Calculated properties

Q: What does r2SCAN+rVV10//rev-vdW-DF2 give for CH₃OH(a) → CH₃(a) + OH(a), HfN(100), Hf/N termination (remark: not checked against measurements)?
A: The ΔE of reaction with adsorbates at infinite separation is -2.45 eV.

Task: estimate the B3LYP-D4/C-PCM with no outer waters result for the aqueous species Hg(NH₂OH)(OH)(H₂O)₂⁺ (distorted seesaw, singlet, ligand bound by 1 amine N, protonated at O on N; ligand, in any protonation state: hydroxylamine).
Answer: bond length d(Hg–N) to the amine donor 2.127 Å, Hg–O_OH distance 2.009 Å, shortest Hg–OH2 bond length 2.701 Å and longest Hg–water bond distance 2.717 Å

Q: What does DFT (r2SCAN) give for an Au-on-In substitution (AuIn) in zinc-blende InP (No. 216) (most stable geometry for each charge state)?
A: The lowest of the three principal elastic dipole components, charge -1, Fermi level pinned to the VBM (positive = lattice dilation) is -6.8 eV, the middle eigenvalue of the elastic dipole tensor, charge state -1, E_F at the valence band maximum (positive for lattice expansion) is -2.1 eV and the highest principal component of the elastic dipole tensor, P_max (charge state -1, Fermi level at the valence band maximum, positive for expansion of the host) is -2.1 eV.

Q: What does PBEsol ΔSCF on HSE06 geometries give for a Si atom (bonded to 1 H at 1.69 Å and 4 Si at 2.34 to 2.54 Å; bonded to the added H; 8.0 Å into the Si from the other interface) at interstitial H (charge -1; 8.9 Å into the Si from the interface) in a stack of Si(001) with an overlayer of SiO₂ (remark: atoms' shifts narrowly missed their lab check; one small model of the interface; the frozen core made Si's shifts 12% too large in test molecules)?
A: The XPS binding-energy shift of Si 2p from the same atom's defect-free value is -0.45 eV, the Si 2p binding-energy shift excluding final-state screening, vs. the same atom with no defect is -0.46 eV and the Si 2p ΔBE, final-state part (with defect minus without, same atom) is 0.01 eV.

Q: What does r2SCAN + one-dimensional multiphonon theory with HSE06 coupling give for the vacancy–C complex (VO–CO) in alpha-Al₂O₃ (M_tot = 0 μ_B at q = +2, M_tot = 1 μ_B at q = +1, metastable state at q = +2) (remark: a lower electronic state was found; the carrier changes its orbital on the way; one vibration describes it poorly; from an extrapolated curve; other routes probably dominate; such values missed their lab check badly, and real capture can be far faster)?
A: The direct multiphonon electron capture cross-section at room temperature, charge state +2 is 1.4e-17 cm².

Task: estimate the r2SCAN on r2SCAN+rVV10 geometries result for a surface O atom (bonded to 2 Ru, and to Si of the adsorbate; 0.6 Å above the adsorbate-free surface's top heavy atom) beside reacted SiH2(NEt2)2 (split into C8H20N2Si (on O and Ru) and 2 × H (on Ru)) on Ru(0001) slab with an ordered (2×2) overlayer of O adatoms in threefold hcp positions (¼ monolayer) (at a coverage of 0.57/nm²) (remark: other products may be lower).
Answer: Bader charge on O in the ground state -1.27 e and Bader charge on O in the core-hole state, including the charge of the hole -0.85 e

Q: What does hybrid DFT (HSE06) give for O-vacancy defect near the interface of an amorphous La₂O₃ film on amorphous HfO₂ (distance to interface 2 = 5.2 Å, in a-HfO₂, Hf coordination number 3) (remark: one site in one model; includes a wider rearrangement of the stack; not converged with the cell's size; a lower structure may be missing; this method missed its lab check; includes rebonding)?
A: The ΔQ between the relaxed geometries of charge states +2 and 0 is 34.0 amu^½ Å.

Task: estimate the rev-vdW-DF2 result for an ordered monolayer of the thiol C11H24OS (R-SH → RS* + ½ H2, R = 11-hydroxyundecyl) on clean gold (111) surface (remark: not checked against measurements; without the metal adatoms that real thiolates bind; without the herringbone reconstruction; a small difference, which magnifies errors).
Answer: ΔE per added molecule (3.92 → 4.58 molecules/nm², ΔE < 0 favorable) -1.8 eV and ΔE per added molecule (4.58 → 5.49 molecules/nm², ΔE < 0 favorable) -1.0 eV

Q: What does r2SCAN-D4/SMD//B3LYP-D4 give for the aqueous cleavage of the Si-O bond of Si(C(CH3)3)(OH)2-OSiH3 (a cluster model of a low-k film or a silane's monolayer) by acid hydrolysis with H3O⁺ (extra explicit waters: 3, etchant: 1 M, mechanism: associative) (remark: this method missed its lab check; the change with temperature is unreliable; probably too high, as the hydronium must stay beside the bond)?
A: The common logarithm of the transition-state theory (TST) rate per bond per second in 1 molar etchant at 80 °C is -3.9 and the common logarithm of the transition-state theory (TST) rate per bond per second in 1 molar etchant at 160 °C is -2.8.

Task: estimate the DFT (r2SCAN) result for an O atom (bonded to 1 In, 1 Ga and 1 Zn; 3.17 Å from the defect) at interstitial H (charge +1; as a hydroxyl; nearest metals Ga at 2.6 Å, In at 2.7 Å, In at 2.7 Å, Ga at 3.0 Å and Zn at 3.4 Å) in non-crystalline InGaZnO₄ (remark: not checked against measurements; a learned potential made the glass; includes a lasting rearrangement of the glass; without the cell's charged background, about 0.2 eV higher per unit of positive charge; with the core hole its sign may differ).
Answer: O 1s binding energy shift in the initial-state approximation, relative to the O mean in the pristine film -0.07 eV and initial-state O 1s core-level binding energy shift relative to the same atom in the defect-free structure -0.09 eV

Q: What does harmonic transition-state theory on optB88-vdW//rev-vdW-DF2 give for the reaction SiH3Br* → SiH2Br* + H* on Mo/Si-terminated tetragonal MoSi2(110) (remark: the same calculation in rev-vdW-DF2 missed its lab check on barriers; it probably has a faster way to split; the saddle is mainly another motion than the bond's breaking; further bonds break past the saddle)?
A: The log10(k_f/s⁻¹) at 200 °C is 8.1, the log10(k_f/s⁻¹) at 300 °C is 9.0, the log10(k_f/s⁻¹) at 400 °C is 9.7, the base-10 logarithm of the per-site reverse rate constant in s⁻¹ at 300 °C and unit coverages is 8.4 and the log₁₀ of the surface reaction probability per collision from the gas phase at 300 °C is 0.0.

Task: estimate the DFT (r2SCAN) result for an O atom (bonded to 2 Ga and 1 Zn; 3.19 Å from the defect) at interstitial H (charge -1; as H on metal; nearest metals Zn at 1.7 Å, Ga at 1.7 Å, Ga at 3.2 Å, Ga at 3.3 Å and Ga at 3.4 Å) in amorphous Ga-Zn oxide (Ga:Zn = 2:1) (remark: such values missed their lab check; a learned potential made the glass; usually not the lowest form at this charge; includes a lasting rearrangement of the glass).
Answer: ¹⁷O NMR quadrupolar coupling parameter C_Q -4.25 MHz and quadrupole asymmetry parameter η 0.85